DFT results

With PET-MAD-S 1.6 (machine-learned potential), we obtain for CsRbCd$_{2}$Bi$_{2}$ (P4mm) a formation energy of -0.45 eV/atom.

With DFT (PBEsol), we obtain for Ga$_{5}$P$_{2}$AsSb$_{2}$ (I-4m2) a formation energy of -0.22 eV/atom.